Computed values

- alpha-quartz SiO2 in P3221, interstitial C, charge -2, atom: C with 1 O at 1.45 Å and 2 Si at 1.75 Å, part of the defect: HSE06 ΔSCF on r²SCAN geometries (remark: such values missed their lab check) C 1s core-level binding energy shift relative to substitutional C on the Si site in charge state 0 -11.72 eV